{"formula": "hexagonal Pd₂BiSb", "sg": "P6̄m2, No. 187", "xc": "vdW-DF-cx", "ΔE_f [eV atom⁻¹]": -0.4}